DFT results

With linear response in PBEsol, we obtain for Chevrel phase LuMo<sub>6</sub>S<sub>8</sub> an electron-phonon coupling λ of 0.90. Calculations on Sc6Rh7Al16 [Fm-3m] with linear response in PBEsol yield an electron-phonon coupling λ of 0.67.